First-principles data

KNaNb$_2$O$_6$ (No. 123); AM05 (remark: doubtful: it includes the strain energy of another functional's geometry); KNbO$_3$–NaNbO$_3$ mixing energy (Pm-3m endmembers as reference) 1.238 meV per atom
Cs$_2$AgAuBr$_2$Cl$_4$ (No. 69); DFT-r2SCAN; heat of formation -1.28 eV per atom
Ti$_2$FeCoSb$_2$ (No. 122); PBEsol+DMFT; largest local d moment surviving at long times in the paramagnet 0.960 μ_B; largest equal-time local magnetic moment of any d shell 1.863 μ_B
Sn$_4$SeTe$_3$ (No. 65); DFT-r2SCAN; unit cell dimension a 8.863 Å; unit-cell parameter b 12.58 Å; lattice constant c 4.445 Å